Computed values

formula	symmetry	system	theory	remark	result
SrNiTeO6	P312	neutral strontium self-interstitial (Sr_{i}), periodic cell with 27 atoms	HSE06 hybrid DFT	-	computed energy of the lowest unoccupied state relative to the highest occupied state 1.362 eV; net magnetic moment of the simulation cell (spin only) 2 μB; maximum site-projected spin moment 0.866 μB
Na2AgTlF6	R3	-	DD-RSH-CAM	-	computed energy of the lowest unoccupied state relative to the highest occupied state 5.831 eV
In8Ga8Te15I	Imm2	-	MS0	-	computed energy of the lowest unoccupied state relative to the highest occupied state 0.000 eV
8H-SiC	P6_3mc	iridium substitutional on silicon (IrSi) (site 3 of 4), 12.5% Ir doping	HSE06 hybrid DFT	doubtful: the moment doesn't fit the electron count, so bands are partly filled on this k-mesh	computed energy of the lowest unoccupied state relative to the highest occupied state 0.000 eV; net magnetic moment of the simulation cell (spin only) 0.625 μB; maximum site-projected spin moment 0.347 μB
InGa3As2Sb2	C2	-	mBEEF	-	computed energy of the lowest unoccupied state relative to the highest occupied state 0.178 eV
wolframite-type FeVO4	P2/c	neutral vanadium on the iron site, periodic cell with 24 atoms	GGA-PBEsol	not the ground state	computed energy of the lowest unoccupied state relative to the highest occupied state 0.000 eV
wurtzite InP	P63mc	Mo substituting for In, 1 in 18	HSE06 hybrid DFT	-	computed energy of the lowest unoccupied state relative to the highest occupied state 0.000 eV; net magnetic moment of the simulation cell (spin only) 1 μB; maximum site-projected spin moment 0.735 μB
Ca3AsP2	P-62m	neutral arsenic self-interstitial (As_{i}), periodic cell with 36 atoms	GGA-PBEsol	-	computed energy of the lowest unoccupied state relative to the highest occupied state 0.000 eV
BaGa2O4	Ama2	neutral barium-site vacancy (VBa), periodic cell with 42 atoms	DD-r2SCANH	-	computed energy of the lowest unoccupied state relative to the highest occupied state 4.128 eV; net magnetic moment of the simulation cell (spin only) 2 μB; maximum site-projected spin moment 0.758 μB
In7P2Sb5	Cm	neutral indium-site vacancy (VIn) (site 7 of 7), periodic cell with 42 atoms	WC	doubtful: the moment doesn't fit the electron count, so bands are partly filled on this k-mesh	computed energy of the lowest unoccupied state relative to the highest occupied state 0.000 eV
Hg4SSe3	P3m1	Sb substituting for S, 1 in 4	DFT-LDA	-	computed energy of the lowest unoccupied state relative to the highest occupied state 0.000 eV
sodalite-type Cd4Al6O12S	-	neutral aluminum-site vacancy (VAl), periodic cell with 46 atoms	DD-r2SCANH	-	computed energy of the lowest unoccupied state relative to the highest occupied state 2.733 eV; net magnetic moment of the simulation cell (spin only) 3 μB; maximum site-projected spin moment 0.621 μB